aqueous [In(H2PO4)3(H2O)3], octahedral, singlet, ligand bound by 3 phosphoryl O, protonated at phosphoryl O ×6; ligand, in any protonation state: phosphate; ωB97M-V/SMD//B3LYP-D4 with no outer waters; minimum Wiberg bond order for In–O(P) bonds to the ligand: 0.39; largest In–O(phosphoryl) Wiberg bond index of the ligand: 0.41; smallest In–O(water) Wiberg bond index (WBI): 0.28; max Wiberg BO for In–aqua bonds: 0.31